Simulation summary

Y6In3PN2 [C2/m]; HSE12s; calculated energy gap 0.0 eV
Ta2Co [I4/mcm]; TM; DOS within ~0.4 eV of E_F 0.916 states/eV per atom
Pd3In [Pm-3m]; DFT (LDA); cell volume per atom 15 Å^3/atom
alpha′-Ag3In, +1% strain applied along the [111] axis; PET-OMAD-S (machine-learned potential) (remark: without LO-TO splitting); highest-frequency Γ mode without LO–TO splitting 157 1/cm